Computed values

Ga2Al3YN6 (P3m1); DFT-PBEsol; hole conductivity effective mass (directional harmonic mean): 0.549 m₀
AlPO4 (I-4), -1.5% biaxial strain in the (001) plane; optB88-vdW; hole conductivity effective mass (directional harmonic mean): 5.503 m₀
perovskite SnBaO3; GLLB-SC (remark: doubtful); hole conductivity effective mass (directional harmonic mean): 1.297 m₀
bütschliite CaK2C2O6, +4.5% uniaxial strain along [1-100], other dimensions held; GLLB-SC (remark: doubtful); hole conductivity effective mass (directional harmonic mean): 3.075 m₀
Ti3HfO8 (C222); revPBE (remark: doubtful); hole conductivity effective mass (directional harmonic mean): 2.522 m₀
Tl2As2SnS6 (P-3), +1.2% biaxial strain in the (0001) plane; DFT (r2SCAN) (remark: doubtful); hole conductivity effective mass (directional harmonic mean): 1.659 m₀
Ga2BiLuO6 (P-3m1); r²SCAN+rVV10; hole conductivity effective mass (directional harmonic mean): 1.540 m₀
TaYO4 (P-4m2); DFT-PBE; hole conductivity effective mass (directional harmonic mean): 1.495 m₀
Sc2YLaO6 (Pm), at 1.5 GPa; DFT-PBE (remark: doubtful); hole conductivity effective mass (directional harmonic mean): 2.323 m₀
Pb8S3Se5 (Pm), -0.8% biaxial strain in the (001) plane; rev-vdW-DF2 (remark: doubtful: the gap is so narrow that the bands may be inverted); hole conductivity effective mass (directional harmonic mean): 0.119 m₀
SnSi3O8 (C2/m), +0.5% biaxial strain in the (100) plane; DFT-PBE; hole conductivity effective mass (directional harmonic mean): 1.374 m₀; total energy per atom referenced to zero strain: 0.592 meV per atom; mean in-plane stress (negative in compression): 2.390 GPa
GaSe, isolated sheet; r²SCAN+D3(BJ) (remark: doubtful); hole conductivity effective mass (directional harmonic mean): 3.052 m₀
AlSc2YN4 (Pm), on the lattice of YGa2AlN4; DFT-PBE; hole conductivity effective mass (directional harmonic mean): 1.614 m₀
TiHfO4 (Pmn21), at 20 GPa; DFT-PBE; hole conductivity effective mass (directional harmonic mean): 3.528 m₀
Zn3Mg4O7 (Cm); DFT (LDA) (remark: doubtful); hole conductivity effective mass (directional harmonic mean): 1.371 m₀
Sc2AlN3 (Immm), on the lattice of Sc2GaN3; RPBE; hole conductivity effective mass (directional harmonic mean): 0.413 m₀